When an O atom (bonded to 1 In and 3 Ga; 3.57 Å from the defect) at interstitial H (charge -1; as H on metal; nearest metals In at 1.7 Å, Zn at 3.0 Å, Ga at 3.2 Å, Zn at 3.4 Å and Zn at 3.5 Å) in InGaZnO₄ (amorphous, quench rate = 270 K/ps) is calculated with LAK on r²SCAN geometries (remark: such values missed their lab check; a learned potential made the glass; usually not the lowest form at this charge), the electric quadrupole coupling constant C_Q of the O-17 nucleus is 2.31 MHz.